First-principles data

Within HSE06, with r2SCAN's spin-orbit correction, LaY7O12 (space group C2/c) is found to have a calculated band gap in the photodiode of 5.57 eV.
Within HSE06, with r2SCAN's spin-orbit correction, SiSe (space group P2_1/c) (wavelength: 800, thickness: 600, diameter: 5, bias: 1.2, gap: HSE06, bands: hse06) is found to have a calculated band gap in the photodiode of 1.02 eV.